Relaxed structures from a DFT study of an O vacancy near the interface of HfO2/SiO2 on Si(001) (model 2)

They can include metastable forms and reference structures, such as a clean host or a free molecule. Learned potentials proposed many of the starting structures, and made any amorphous part.

A periodic cell (H4Hf33O129Si122, charge +1, net moment 1 μB), relaxed in HSE06:
288
Lattice="10.8885 0 0 0 10.8885 0 -0.2638 -0.329 39.0348" pbc="T T T"
O 7.961 7.976 0.22
O 2.742 8.068 0.296
O 2.667 2.571 0.397
Si 9.026 9.167 0.589
Si 7.361 1.624 0.671
Si 1.651 6.903 0.657
Si 6.844 6.881 0.705
Si 1.575 1.432 0.807
Si 8.976 3.431 0.761
Si 3.846 9.191 0.77
Si 3.739 3.71 0.851
Si 10.776 8.027 1.776
Si 5.471 2.521 1.879
Si 8.031 5.237 1.931
Si 10.772 2.539 2.008
Si 2.618 5.313 2.114
Si 5.373 8.034 2.103
Si 2.68 10.724 2.076
Si 8.1 10.754 2.065
Si 9.466 6.633 3.223
Si 4.105 1.203 3.335
Si 6.702 3.914 3.341
Si 1.225 9.337 3.291
Si 9.524 1.14 3.415
Si 1.208 3.945 3.383
Si 4.035 6.629 3.427
Si 6.706 9.431 3.418
Si 8.121 8 4.642
Si 8.104 2.549 4.673
Si 2.675 2.573 4.65
Si 5.376 5.248 4.743
Si 10.763 5.316 4.705
Si 2.614 8.007 4.677
Si 10.85 10.674 4.748
Si 5.359 10.752 4.779
Si 1.34 1.189 6.028
Si 9.435 3.92 6.049
Si 1.277 6.647 6.046
Si 6.76 6.639 6.026
Si 6.755 1.22 6.073
Si 4 3.908 6.078
Si 9.457 9.332 6.067
Si 3.972 9.358 6.059
Si -0.047 2.551 7.362
Si 5.394 2.568 7.423
Si 2.637 5.29 7.403
Si 8.089 5.282 7.405
Si 5.367 7.985 7.373
Si 10.826 7.987 7.42
Si 2.65 10.725 7.425
Si 8.098 10.719 7.403
Si 4.037 1.188 8.746
Si 9.476 1.202 8.733
Si 1.289 3.913 8.743
Si 6.731 9.337 8.735
Si 6.747 3.939 8.786
Si 4.008 6.644 8.763
Si 9.461 6.624 8.755
Si 1.286 9.357 8.776
Si 2.682 2.563 10.07
Si 8.161 2.59 10.112
Si 5.367 5.29 10.127
Si 10.803 5.255 10.101
Si 2.659 8.011 10.139
Si 8.101 7.984 10.095
Si 5.383 10.7 10.081
Si 10.778 10.697 10.101
Si 1.288 1.193 11.355
Si 6.788 1.172 11.369
Si 1.252 6.621 11.44
Si 4.033 3.897 11.469
Si 9.499 3.941 11.549
Si 6.757 6.637 11.469
Si 9.422 9.336 11.491
Si 4.043 9.38 11.49
Si 5.468 2.496 12.735
Si 2.608 10.775 12.741
Si 0.05 2.527 12.801
Si 2.623 5.269 12.768
Si 10.766 7.944 12.835
Si 5.46 8.038 12.829
Si 8.064 10.743 12.814
Si 8.066 5.291 12.897
Si 4.049 6.624 14.037
Si 9.522 1.178 14.092
Si 3.995 1.253 14.06
Si 1.285 9.359 14.07
Si 6.751 3.808 14.211
Si 1.397 3.862 14.229
Si 9.364 6.686 14.319
Si 6.697 9.476 14.285
Si 4.987 4.902 15.278
Si 2.86 8.166 15.298
Si 3.426 3.121 15.388
Si 10.542 4.931 15.359
Si 10.677 10.533 15.416
Si 8.399 2.651 15.505
Si 4.911 10.535 15.491
Si 8.314 8.454 15.652
O 9.436 3.852 15.879
O 3.906 9.294 15.862
O 9.553 9.466 15.988
H 0.431 0.274 16.603
O 2.175 7.407 16.564
H 5.282 5.258 16.695
O 0.38 5.379 16.728
O 5.115 0.379 16.948
O 8.077 1.879 16.912
O 3.865 2.712 16.953
O 7.613 8.3 17.159
Si 1.222 6.495 17.456
Si 4.696 1.664 17.85
O 0.124 7.491 18.113
Si 7.648 1.435 18.402
O 2.131 5.628 18.489
O 7.664 10.682 18.498
O 6.121 2.017 18.586
Si 7.614 9.078 18.574
O 4.009 7.327 19.03
O 3.613 1.445 19.07
O 4.093 9.881 19.333
O 8.684 2.005 19.519
Si 10.417 7.903 19.528
O 8.866 8.471 19.466
O 6.352 8.564 19.489
Si 3.11 6.127 19.649
Si 4.772 8.505 19.811
Si 3.656 0.293 20.159
O 4.151 5.054 20.223
O 0.569 8.814 20.297
O 10.075 6.558 20.412
O 10.534 3.697 20.621
O 6.736 5.776 20.646
Si 9.687 2.306 20.777
O 2.088 6.582 20.847
O -0.134 1.049 20.946
O 2.276 -0.12 20.951
Si 5.418 5.057 21.227
O 4.659 0.649 21.357
Hf 8.243 6.803 21.378
O 4.268 8.354 21.368
Hf 2.025 8.482 21.637
O 5.609 3.526 21.676
Hf 0.189 5.233 21.787
Si 1.045 0.516 21.898
O 7.052 10.543 21.851
O 8.835 2.321 22.167
O 9.087 8.732 22.268
Si 5.662 0.231 22.505
O 9.123 5.563 22.523
O 6.805 7.939 22.492
O 5.082 5.723 22.736
Si 7.64 9.325 22.739
O 0.757 9.992 22.703
O 1.6 1.622 22.898
O 0.631 7.283 22.876
O 2.03 4.963 23.087
O -0.117 3.877 23.236
O 5.926 1.488 23.503
Hf 4.938 7.736 23.527
O 2.932 8.142 23.456
Hf 5.371 3.575 23.604
O 5.276 9.96 23.602
Hf 9.042 3.19 23.914
Hf 10.44 8.734 23.862
Hf 1.554 3.18 24.149
O 7.181 3.955 24.268
O 7.843 9.828 24.272
O 3.639 2.974 24.401
Hf 2.069 6.498 24.393
O 9.022 7.53 24.81
O 3.934 6.569 25.117
O 10.689 2.294 25.207
O 6.216 7.643 25.175
Hf 6.44 0.359 25.295
O 8.159 1.802 25.278
O 0.783 5.191 25.423
O 10.611 10.098 25.375
O 0.708 7.739 25.462
O 9.144 4.396 25.828
O 5.279 4.439 25.931
Hf 10.059 6.237 26.028
O 5.722 2.021 26.153
O 1.952 3.204 26.191
Hf 7.815 8.58 26.179
Hf 9.675 0.794 26.303
Hf 7.19 3.553 26.392
Hf 3.885 2.92 26.52
O 5.33 10.17 26.459
Hf 5.474 6.376 26.6
O 7.996 10.535 26.627
Hf 0.754 9.172 27.046
Hf 0.157 3.621 27.051
O 9.471 7.886 27.256
O 2.676 9.11 27.311
O 3.302 1.206 27.435
O 7.046 5.224 27.498
O 9.664 2.273 27.701
O 6.729 7.759 27.684
O -0.018 -0.027 27.867
O 10.523 5.472 27.852
Hf 4.267 10.283 28.153
O 7.13 2.781 28.321
O 3.775 3.742 28.468
O 1.029 2.72 28.624
O 0.732 7.913 28.617
O 6.334 10.181 29.079
O 4.501 8.434 29.195
Hf 2.873 2.052 29.314
Hf 9.854 7.077 29.262
O 4.548 0.93 29.542
Hf 10.493 1.318 29.494
Hf 7.084 4.491 29.499
Hf 2.562 8.031 29.451
Hf 6.557 1.283 29.631
O 2.487 10.084 29.615
O 8.575 0.752 29.671
Hf 6.453 8.255 29.655
O 8.714 5.533 29.847
O 5.771 6.007 29.804
O 8.563 8.485 29.961
O 5.611 3.192 30.348
Hf 4.131 4.787 30.316
O 2.77 6.201 30.402
O 1.49 1.296 30.605
O -0.153 6.389 30.93
O 10.484 10.535 30.87
O 2.825 3.356 31.016
O 10.419 2.828 31.1
O 7.82 3.765 31.334
O 1.716 8.3 31.281
Hf 8.502 10.321 31.295
Hf 1.617 10.283 31.443
O 7.017 1.073 31.567
Hf 9.63 4.719 31.593
O 6.783 9.083 31.629
Hf 1.267 2.736 32.146
O 5.047 4.802 32.225
Hf 1.494 6.51 32.272
O 3.383 10.336 32.282
Hf 6.198 2.854 32.389
O 0.698 4.601 32.537
O 5.271 7.488 32.766
O 4.699 1.647 32.893
O 1.157 0.771 33.067
Si 6.206 8.754 33.136
O 8.953 5.339 33.32
Si 4.73 6.04 33.278
O 3.138 6.131 33.325
O 8.838 10.35 33.253
Si 4.257 0.189 33.394
O 0.543 7.507 33.64
O 5.45 10.039 33.77
O 7.434 8.409 34.143
O 6.558 3.33 34.246
O 1.586 2.665 34.478
Si 1.749 0.984 34.572
O 5.571 5.762 34.603
Si 8.548 9.526 34.624
O 3.256 0.46 34.684
Si 9.21 5.142 34.898
O 10.174 3.826 35.054
Si 0.016 7.624 35.149
O 9.935 8.918 35.216
Si 6.375 4.532 35.291
Si 0.769 3.595 35.625
O 9.978 6.374 35.567
O 7.855 4.974 35.745
O 0.842 0.413 35.752
O 1.597 4.93 35.83
O 7.89 10.357 35.857
O 1.311 7.546 36.147
O 5.465 4.229 36.578
Si 1.922 6.187 36.818
O 0.694 2.682 36.946
O 3.541 6.184 36.967
O 9.52 1.049 37.088
Si 0.227 1.13 37.084
Si 8.345 -0.045 37.332
Si 4.669 5.19 37.609
O 7.129 0.669 38.148
O 1.137 5.904 38.212
O 8.994 9.628 38.202
O 0.822 0.463 38.41
H 9.094 3.476 38.409
O 5.757 6.063 38.417
O 3.902 4.139 38.529
H 4.201 9.453 38.589

A periodic cell (H4Hf33O129Si122, charge +1, net moment 1 μB), relaxed in HSE06:
288
Lattice="10.8885 0 0 0 10.8885 0 -0.2638 -0.329 39.0348" pbc="T T T"
O 7.938 7.985 0.214
O 2.713 8.092 0.294
O 2.651 2.589 0.384
Si 1.619 6.928 0.645
Si 9.003 9.174 0.594
Si 7.34 1.631 0.679
Si 6.819 6.888 0.694
Si 1.56 1.451 0.798
Si 8.954 3.438 0.767
Si 3.733 3.726 0.818
Si 3.824 9.206 0.771
Si 10.75 8.036 1.783
Si 5.447 2.531 1.876
Si 8.005 5.246 1.93
Si 10.753 2.546 2.008
Si 2.601 5.324 2.084
Si 5.35 8.039 2.098
Si 2.655 10.738 2.075
Si 8.076 10.759 2.07
Si 9.441 6.636 3.226
Si 4.082 1.212 3.335
Si 6.679 3.919 3.342
Si 1.202 9.346 3.294
Si 9.504 1.144 3.417
Si 1.197 3.954 3.37
Si 4.009 6.632 3.42
Si 6.682 9.432 3.42
Si 8.095 8 4.647
Si 2.651 2.578 4.651
Si 8.081 2.55 4.675
Si 5.347 5.25 4.743
Si 10.745 5.315 4.7
Si 2.59 8.008 4.677
Si 10.826 10.676 4.754
Si 5.333 10.753 4.779
Si 1.317 1.191 6.032
Si 9.415 3.919 6.05
Si 1.252 6.645 6.047
Si 6.733 6.637 6.031
Si 6.73 1.217 6.075
Si 3.975 3.908 6.082
Si 9.432 9.33 6.073
Si 3.949 9.357 6.062
Si 10.816 2.547 7.369
Si 5.367 2.562 7.428
Si 2.609 5.285 7.409
Si 8.065 5.277 7.408
Si 5.34 7.982 7.38
Si 10.798 7.98 7.425
Si 2.624 10.721 7.429
Si 8.069 10.713 7.41
Si 9.449 1.194 8.739
Si 6.705 9.329 8.746
Si 4.011 1.181 8.755
Si 1.264 3.906 8.753
Si 6.722 3.93 8.791
Si 3.981 6.637 8.77
Si 9.433 6.617 8.765
Si 1.261 9.348 8.779
Si 2.655 2.553 10.084
Si 8.132 2.578 10.121
Si 10.773 5.245 10.112
Si 5.339 5.279 10.131
Si 2.63 8.001 10.148
Si 8.07 7.972 10.11
Si 5.354 10.69 10.093
Si 10.749 10.682 10.104
Si 1.258 1.173 11.361
Si 6.76 1.16 11.383
Si 4.009 3.888 11.481
Si 1.223 6.61 11.452
Si 6.724 6.62 11.484
Si 9.396 9.325 11.503
Si 4.014 9.366 11.503
Si 9.468 3.927 11.56
Si 0.016 2.502 12.806
Si 5.441 2.485 12.751
Si 2.594 5.257 12.781
Si 5.423 8.019 12.848
Si 8.035 10.726 12.829
Si 2.574 10.756 12.755
Si 8.031 5.27 12.914
Si 10.736 7.928 12.851
Si 3.965 1.236 14.067
Si 9.492 1.159 14.111
Si 4.01 6.61 14.066
Si 1.255 9.339 14.094
Si 1.367 3.832 14.225
Si 6.725 3.783 14.242
Si 9.327 6.668 14.331
Si 6.672 9.452 14.3
Si 4.955 4.882 15.295
Si 10.512 4.906 15.345
Si 2.831 8.159 15.339
Si 3.395 3.1 15.403
Si 10.641 10.511 15.436
Si 8.38 2.623 15.546
Si 4.894 10.523 15.492
Si 8.279 8.43 15.685
O 9.414 3.834 15.903
O 3.884 9.29 15.883
O 9.516 9.446 16.011
H 0.395 0.254 16.623
O 2.153 7.43 16.633
H 5.243 5.237 16.714
O 0.396 5.366 16.682
O 5.126 0.389 16.93
O 8.092 1.841 16.959
O 3.834 2.696 16.97
O 7.581 8.263 17.192
Si 1.184 6.48 17.467
Si 4.685 1.648 17.855
O 0.033 7.415 18.122
Si 7.614 1.392 18.437
O 2.051 5.579 18.511
O 7.522 10.643 18.524
O 6.107 2.033 18.592
Si 7.571 9.039 18.613
O 3.613 1.369 19.059
O 3.918 7.238 19.095
O 4.187 9.82 19.34
Si 10.368 7.874 19.543
O 6.344 8.392 19.532
O 8.912 8.599 19.451
O 8.675 1.898 19.575
Si 3.086 5.965 19.66
Si 4.739 8.407 19.841
O 4.195 4.892 20.098
Si 3.699 0.226 20.163
O 0.676 8.558 20.333
O 9.901 6.514 20.393
O 10.561 3.623 20.558
O 6.788 5.483 20.625
Si 9.743 2.211 20.779
O 2.31 10.697 20.908
O -0.091 0.949 20.965
O 2.082 6.223 20.965
Si 5.389 4.898 21.195
O 4.706 0.626 21.337
O 4.168 8.23 21.38
Hf 8.151 6.592 21.458
Hf 0.175 5.227 21.624
Hf 2.019 8.225 21.785
O 7.036 10.395 21.785
Si 1.123 0.407 21.891
O 5.375 3.491 21.946
O 8.993 2.335 22.215
O 9.133 8.666 22.291
Si 5.663 0.111 22.5
O 5.072 5.843 22.55
O 6.866 7.825 22.491
O 9.078 5.297 22.55
Si 7.677 9.247 22.704
O 0.864 9.855 22.694
O 0.554 7.136 22.811
O 1.655 1.522 22.899
O 0.255 4.066 23.208
O 5.115 9.762 23.412
O 6.064 1.244 23.547
Hf 4.978 7.729 23.489
O 2.942 7.835 23.671
Hf 9.117 3.447 23.816
Hf 5.019 4.076 23.811
O 2.895 4.801 23.928
Hf 10.509 8.626 23.853
Hf 1.748 3.047 24.203
O 7.063 4.005 24.248
O 7.716 9.749 24.245
O 3.832 2.577 24.525
O 9.009 7.522 24.817
O -0.11 2.39 25.131
Hf 2.436 6.406 25.083
O 8.245 1.929 25.217
Hf 6.591 0.489 25.307
O 6.114 7.468 25.288
O 10.675 10.115 25.291
O 0.732 7.725 25.496
O 9.203 4.456 25.718
O 0.818 5.23 25.66
O 5.25 4.43 26.061
Hf 10.057 6.287 26.096
Hf 7.748 8.603 26.125
Hf 9.771 0.863 26.184
O 2.028 3.162 26.217
Hf 7.259 3.601 26.302
O 5.867 1.963 26.439
O 5.488 10.078 26.355
O 8.143 10.563 26.534
Hf 3.954 2.775 26.573
O 3.465 6.49 26.771
Hf 5.467 6.359 26.923
Hf 0.222 3.668 27.043
Hf 0.728 9.223 27.011
O 9.472 7.989 27.239
O 2.665 9.178 27.309
O 3.237 1.071 27.389
O 7.268 5.304 27.37
O 9.706 2.313 27.613
O 0.002 0.039 27.808
O 6.81 7.813 27.752
O 10.355 5.481 27.944
Hf 4.345 10.297 27.981
O 7.287 2.932 28.328
O 3.682 3.574 28.479
O 1.054 2.721 28.61
O 0.719 7.991 28.611
O 6.427 10.305 28.943
O 5.416 5.798 29.111
O 4.555 8.484 29.106
Hf 9.789 7.195 29.233
Hf 2.836 1.867 29.317
O 4.638 0.946 29.405
Hf 10.48 1.375 29.428
Hf 7.045 4.603 29.401
Hf 2.579 8.125 29.378
Hf 6.607 1.429 29.544
O 8.58 0.829 29.632
Hf 6.543 8.53 29.621
O 2.515 10.21 29.616
O 8.416 5.918 30.003
O 8.607 8.702 29.966
Hf 3.999 4.712 30.189
O 5.613 3.237 30.266
O 2.738 6.238 30.259
O 1.397 1.321 30.615
O -0.167 6.42 30.833
O 10.475 10.594 30.862
O 10.374 2.92 31.031
O 2.797 3.288 31.015
O 7.821 3.826 31.208
O 1.744 8.349 31.218
Hf 8.522 10.469 31.313
Hf 1.594 10.322 31.443
O 7.028 1.187 31.508
Hf 9.571 4.82 31.533
O 6.774 9.264 31.606
O 5.14 4.979 31.984
Hf 1.189 2.782 32.117
Hf 1.481 6.546 32.172
Hf 6.212 2.937 32.297
O 3.37 10.454 32.257
O 0.654 4.666 32.488
O 5.269 7.616 32.655
O 4.724 1.742 32.855
O 1.115 0.813 33.061
Si 4.755 6.137 33.105
Si 6.192 8.873 33.096
O 3.161 6.151 33.152
O 8.921 5.377 33.277
O 8.824 10.483 33.279
Si 4.249 0.301 33.37
O 0.568 7.55 33.575
O 5.424 10.132 33.76
O 7.426 8.494 34.081
O 6.558 3.438 34.153
O 1.522 2.724 34.456
O 5.55 5.843 34.454
Si 1.721 1.05 34.554
Si 8.543 9.593 34.606
O 3.246 0.579 34.654
Si 9.177 5.204 34.86
O 10.12 3.881 35.052
Si 0.022 7.672 35.08
O 9.944 8.97 35.147
Si 6.339 4.636 35.196
O 9.967 6.436 35.496
Si 0.719 3.644 35.615
O 0.841 0.458 35.744
O 7.806 5.087 35.69
O 1.56 4.973 35.816
O 7.875 10.359 35.873
O 1.3 7.588 36.101
O 5.413 4.328 36.468
Si 1.886 6.232 36.801
O 0.651 2.725 36.932
O 3.501 6.223 36.976
O 9.504 1.061 37.082
Si 0.211 1.164 37.075
Si 8.335 -0.034 37.343
Si 4.643 5.219 37.575
O 7.117 0.678 38.155
O 1.088 5.958 38.189
O 8.987 9.642 38.212
O 0.809 0.494 38.397
H 9.067 3.481 38.412
O 5.737 6.068 38.401
O 3.917 4.12 38.48
H 4.182 9.469 38.593

A periodic cell (H4Hf33O129Si122), relaxed in HSE06:
288
Lattice="10.8885 0 0 0 10.8885 0 -0.2638 -0.329 39.0348" pbc="T T T"
O 7.958 7.97 0.215
O 2.738 8.062 0.284
O 2.674 2.568 0.375
Si 1.651 6.887 0.613
Si 9.025 9.161 0.572
Si 1.582 1.416 0.745
Si 7.362 1.615 0.654
Si 8.972 3.425 0.744
Si 6.841 6.87 0.687
Si 3.753 3.703 0.816
Si 3.845 9.18 0.753
Si 10.777 8.012 1.75
Si 5.47 2.51 1.867
Si 8.026 5.228 1.921
Si 10.775 2.519 1.968
Si 2.673 10.719 2.05
Si 2.62 5.303 2.08
Si 5.37 8.023 2.089
Si 8.096 10.745 2.053
Si 9.463 6.626 3.209
Si 4.096 1.194 3.319
Si 1.208 3.931 3.35
Si 6.696 3.906 3.331
Si 1.219 9.329 3.27
Si 9.523 1.136 3.396
Si 4.025 6.62 3.411
Si 6.7 9.423 3.407
Si 2.666 2.565 4.636
Si 8.114 7.992 4.632
Si 8.101 2.542 4.663
Si 5.365 5.24 4.734
Si 10.762 5.302 4.684
Si 2.605 8 4.665
Si 10.844 10.665 4.733
Si 5.349 10.744 4.768
Si 1.329 1.183 6.019
Si 9.429 3.916 6.041
Si 1.265 6.638 6.035
Si 6.749 6.634 6.02
Si 6.744 1.213 6.064
Si 3.988 3.901 6.071
Si 9.448 9.327 6.059
Si 3.961 9.351 6.053
Si 10.83 2.544 7.359
Si 5.382 2.561 7.42
Si 2.626 5.284 7.399
Si 8.079 5.277 7.401
Si 5.355 7.979 7.372
Si 10.811 7.979 7.415
Si 2.637 10.719 7.421
Si 8.085 10.713 7.4
Si 4.021 1.183 8.749
Si 9.46 1.198 8.734
Si 1.275 3.909 8.744
Si 6.716 9.333 8.737
Si 6.733 3.936 8.785
Si 3.994 6.639 8.766
Si 9.442 6.622 8.761
Si 1.27 9.351 8.774
Si 2.666 2.561 10.077
Si 8.143 2.586 10.116
Si 5.354 5.286 10.134
Si 10.786 5.252 10.105
Si 2.642 8.006 10.143
Si 8.078 7.981 10.108
Si 5.366 10.695 10.088
Si 10.76 10.689 10.103
Si 1.268 1.186 11.359
Si 6.767 1.171 11.378
Si 4.017 3.897 11.48
Si 1.232 6.62 11.45
Si 6.731 6.638 11.493
Si 9.4 9.337 11.504
Si 4.024 9.374 11.501
Si 9.477 3.941 11.556
Si 0.025 2.519 12.803
Si 5.449 2.495 12.751
Si 2.604 5.271 12.781
Si 10.743 7.942 12.85
Si 8.037 10.743 12.831
Si 2.59 10.772 12.751
Si 8.051 5.293 12.917
Si 5.423 8.034 12.863
Si 9.494 1.185 14.109
Si 3.973 1.251 14.076
Si 4.003 6.625 14.085
Si 1.263 9.36 14.082
Si 6.731 3.811 14.228
Si 1.374 3.853 14.225
Si 9.345 6.692 14.348
Si 6.666 9.482 14.31
Si 4.959 4.891 15.3
Si 3.392 3.114 15.409
Si 10.54 4.935 15.373
Si 2.806 8.17 15.359
Si 10.654 10.537 15.424
Si 8.382 2.663 15.534
Si 4.876 10.541 15.527
Si 8.282 8.465 15.685
O 9.424 3.865 15.892
O 3.872 9.296 15.884
O 9.535 9.467 15.992
H 0.415 0.28 16.605
O 2.082 7.474 16.637
H 5.261 5.241 16.716
O 0.44 5.352 16.713
O 8.058 1.899 16.937
O 5.055 0.398 16.975
O 3.798 2.707 16.976
O 7.567 8.331 17.172
Si 1.186 6.486 17.525
Si 4.65 1.682 17.893
O 0.021 7.361 18.214
Si 7.612 1.463 18.434
O 2.131 5.643 18.54
O 7.58 10.715 18.501
O 6.086 2.063 18.584
Si 7.576 9.104 18.604
O 3.592 1.489 19.134
O 3.899 7.429 19.082
O 8.882 8.597 19.428
O 4.134 9.958 19.397
O 8.646 2.036 19.547
O 6.315 8.552 19.494
Si 10.34 7.904 19.609
Si 3.068 6.19 19.718
Si 4.744 8.551 19.876
Si 3.623 0.333 20.232
O 4.169 5.168 20.268
O 0.564 8.783 20.309
O 10.465 3.81 20.579
O 9.957 6.604 20.568
Si 9.644 2.407 20.809
O 6.774 5.805 20.779
O 2.017 6.578 20.918
O 2.215 -0.102 20.953
O 10.726 1.162 21.004
Si 5.411 5.119 21.299
O 4.241 8.381 21.427
O 4.578 0.682 21.47
O 5.566 3.571 21.687
Hf 8.254 6.718 21.698
Hf 1.948 8.516 21.736
O 6.98 10.481 21.744
Hf 0.241 5.253 21.834
Si 1.009 0.558 21.929
O 8.772 2.457 22.183
O 9.091 8.662 22.259
Si 5.675 0.225 22.52
O 6.813 7.962 22.644
Si 7.682 9.364 22.695
O 0.675 10.031 22.702
O 9.193 5.457 22.806
O 5.077 5.762 22.808
O 1.653 1.597 22.937
O 0.571 7.372 22.989
O -0.008 3.731 23.079
O 2.026 5.04 23.149
O 6.054 1.496 23.463
O 2.916 8.193 23.537
Hf 5.401 3.539 23.623
Hf 4.917 7.734 23.634
O 5.366 9.987 23.674
Hf 9.11 3.342 23.924
Hf 10.372 8.872 24.042
Hf 1.611 3.205 24.137
O 8.084 10.047 24.103
O 3.675 2.832 24.334
O 7.192 3.996 24.278
Hf 1.964 6.574 24.496
O 8.947 7.737 24.982
Hf 6.672 0.404 25.235
O -0.134 2.429 25.218
O 3.831 6.552 25.188
O 8.261 1.873 25.269
O 6.133 7.554 25.294
O 0.644 5.24 25.374
O 0.049 10.263 25.432
O 0.647 7.841 25.617
O 5.219 4.39 25.874
O 9.089 4.495 25.91
O 5.818 1.981 26.125
Hf 9.964 6.352 26.128
O 2.039 3.348 26.157
Hf 9.801 0.852 26.296
Hf 3.921 2.776 26.437
Hf 7.173 3.607 26.399
Hf 7.51 8.579 26.442
O 5.702 10.058 26.456
O 8.204 10.509 26.555
Hf 5.188 6.301 26.758
Hf 0.22 3.722 27.036
O 3.08 8.808 27.229
Hf 1.181 9.434 27.163
O 3.348 1.002 27.274
O 6.843 5.232 27.542
O 8.974 7.576 27.479
O 9.731 2.338 27.691
O 6.294 7.762 27.837
O 0.064 0.074 27.886
O 10.676 5.551 27.873
Hf 4.478 10.141 28.137
O 7.225 2.793 28.304
O 3.864 3.524 28.354
O 1.108 2.729 28.544
O 0.733 8.021 28.48
O 6.45 10.117 29.081
Hf 2.886 1.894 29.187
O 2.321 10.058 29.205
Hf 9.915 7.117 29.298
Hf 2.712 7.739 29.257
O 4.607 0.848 29.44
Hf 10.507 1.38 29.456
Hf 7.162 4.486 29.526
O 8.613 0.754 29.648
Hf 6.606 1.267 29.58
O 4.451 8.611 29.628
O 8.858 5.448 29.77
Hf 6.398 8.129 29.868
O 5.923 6.024 29.995
Hf 4.141 4.759 30.06
O 8.535 8.422 30.077
O 5.665 3.18 30.28
O 1.495 1.252 30.502
O 2.719 6.046 30.458
O 2.892 3.263 30.843
O 10.501 10.477 30.81
O 10.482 2.839 31.05
O -0.164 6.429 31.002
O 1.818 8.225 31.097
Hf 1.633 10.195 31.195
Hf 8.522 10.305 31.256
O 7.854 3.789 31.368
O 7.02 1.092 31.517
Hf 9.694 4.711 31.581
O 6.774 9.172 31.679
Hf 1.365 2.717 32.037
O 3.374 10.392 32.08
O 4.976 4.74 32.158
Hf 1.551 6.524 32.238
Hf 6.161 2.86 32.332
O 0.795 4.579 32.482
O 5.373 7.422 32.642
O 1.135 0.742 32.928
O 4.701 1.614 32.89
Si 6.185 8.737 33.138
Si 4.751 6.001 33.182
O 8.857 10.334 33.229
Si 4.197 0.147 33.294
O 9.008 5.36 33.298
O 3.18 6.213 33.341
O 0.588 7.563 33.605
O 5.314 9.947 33.757
O 6.574 3.321 34.197
O 7.404 8.43 34.167
Si 1.679 0.926 34.442
O 1.587 2.619 34.4
O 5.601 5.752 34.52
O 3.167 0.36 34.572
Si 8.557 9.526 34.599
Si 9.244 5.138 34.866
O 10.194 3.811 35.026
Si 0.041 7.627 35.104
Si 6.401 4.535 35.222
O 9.924 8.894 35.214
Si 0.802 3.562 35.549
O 10.032 6.357 35.539
O 0.77 0.396 35.653
O 7.879 4.975 35.702
O 1.633 4.896 35.786
O 7.918 10.381 35.837
O 1.333 7.533 36.119
O 5.497 4.246 36.527
Si 1.934 6.164 36.766
O 0.736 2.656 36.882
Si 0.244 1.115 37.016
O 3.55 6.168 36.953
O 9.535 1.06 37.117
Si 8.358 -0.039 37.314
Si 4.691 5.177 37.566
O 7.134 0.664 38.136
O 1.153 5.885 38.173
O 8.992 9.627 38.193
O 0.872 0.448 38.337
H 9.082 3.483 38.394
O 5.761 6.055 38.401
O 3.948 4.11 38.497
H 4.207 9.442 38.577
